Calculated properties

bare Co(0001), reaction MoO2Cl2 → MoOCl2* + O*, 0.84 nm² cell, gas at 10 Pa
functional: transition-state theory on rev-vdW-DF2//r²SCAN+rVV10
remark: this method missed its lab check on sticking probabilities; the product can fall back, so it assumes a further step that takes 1 s; the product is barely a minimum; with estimated vibrations
base-10 logarithm of the per-site net rate in s⁻¹ at 150 °C, assuming no competing reactions: -7.5
base-10 logarithm of the per-site net rate in s⁻¹ at 250 °C, assuming no competing reactions: -6.0
base-10 logarithm of the per-site net rate in s⁻¹ at 350 °C, assuming no competing reactions: -5.0
base-10 logarithm of the per-site net rate in s⁻¹ at 450 °C, assuming no competing reactions: -4.3

amorphous In-Ga-O with In:Ga = 1:1, O atom (bonded to 1 In and 2 Ga; 3.32 Å from the defect) at an O vacancy (charge +2; the missing O was bonded to 3 In; nearest metals In at 1.9 Å, In at 2.3 Å, In at 2.4 Å, In at 3.1 Å and Ga at 3.2 Å)
functional: DFT-r2SCAN
remark: not checked against measurements; a learned potential made the glass; without the cell's charged background, about 0.2 eV higher per unit of positive charge; with the core hole its sign may differ
initial-state O 1s core-level shift (CLS) from the mean O binding energy in the defect-free film: 0.45 eV
O 1s binding energy shift in the initial-state approximation, relative to the same atom without the defect: 0.50 eV